Simulation summary

Within optB88-vdW, Ga₄Hf₃ScTa₄ (I4mm) (remark: doubtful: it includes the strain energy of another functional's geometry) is found to have an energy of mixing ΔE_mix (reference states: ScTaGa and HfTaGa, both in space group P4/nmm) of 10.61 meV atom⁻¹.